First-principles data

According to mBEEF, Sn2Re2S3Te5 (P3m1, no. 156) has a density of states N(E) averaged over approximately EF ± 0.4 eV of 0.681 states/eV per atom.

According to rSCAN, FeNi9Zn2 (P4/mmm, no. 123) has a density of states N(E) averaged over approximately EF ± 0.4 eV of 0.767 states/eV per atom, an electron spin polarization in an energy window around EF of -51.08 % and a largest local magnetic moment (spin contribution) of 3.118 μ_B.

According to TASK, YMn2C2 (I4/mmm) (spins alternating (100) planes) has a density of states N(E) averaged over approximately EF ± 0.4 eV of 0.491 states/eV per atom and a largest local magnetic moment (spin contribution) of 2.465 μ_B.

According to r²SCAN, Ta8Nb3 (C2/m, no. 12) (-3% biaxial strain parallel to (001), zero out-of-plane strain) has a density of states N(E) averaged over approximately EF ± 0.4 eV of 1.225 states/eV per atom, a total energy per atom referenced to zero strain of 48.21 meV/atom and an average in-plane stress (tensile positive) of -15.00 GPa.

At the OFR2 level, TiVCr2N4 (Pmmm, no. 47) (remark: doubtful) shows a density of states N(E) averaged over approximately EF ± 0.4 eV of 0.415 states/eV per atom, an electron spin polarization in an energy window around EF of -35.35 % and a largest local magnetic moment (spin contribution) of 2.520 μ_B.

According to GFN1-xTB (tight binding), TaNb2MoS8 (Pmm2, no. 25) (external pressure of 1.5 GPa) (remark: doubtful: this method may have relaxed the cell to another structure than the given one) has a density of states N(E) averaged over approximately EF ± 0.4 eV of 0.682 states/eV per atom.

According to PBEsol, Ti3VO8 (C222, no. 21) (biaxially strained by -1.5% in the (100) plane) has a density of states N(E) averaged over approximately EF ± 0.4 eV of 0.325 states/eV per atom, an electron spin polarization in an energy window around EF of 78.63 %, a largest local magnetic moment (spin contribution) of 0.825 μ_B, a total energy per atom referenced to zero strain of 3.598 meV/atom and an average in-plane stress (tensile positive) of -3.188 GPa.

According to r²SCAN, Ti2Cr2CN3 (Cmm2, no. 35) (uniaxially strained by +1.5% along [001], zero transverse strain) has a density of states N(E) averaged over approximately EF ± 0.4 eV of 0.307 states/eV per atom, a largest local magnetic moment (spin contribution) of 2.598 μ_B, a total energy per atom referenced to zero strain of 3.325 meV/atom and a longitudinal stress in uniaxial tension (+) or compression (−) of 7.726 GPa.

At the HSE06 level, Ga4SnSb2Te (Cm, no. 8) shows a density of states N(E) averaged over approximately EF ± 0.4 eV of 0.056 states/eV per atom.

At the LDA (VWN) level, MnCo2Al2Ga2 (P4mm) shows a density of states N(E) averaged over approximately EF ± 0.4 eV of 0.659 states/eV per atom, an electron spin polarization in an energy window around EF of -31.38 % and a largest local magnetic moment (spin contribution) of 1.424 μ_B.

According to r2SCAN+rVV10, Ti3C2Si (P63/mmc) has a density of states N(E) averaged over approximately EF ± 0.4 eV of 0.299 states/eV per atom.

At the MS2 level, GePb8C3 (P3m1) shows a density of states N(E) averaged over approximately EF ± 0.4 eV of 0.423 states/eV per atom.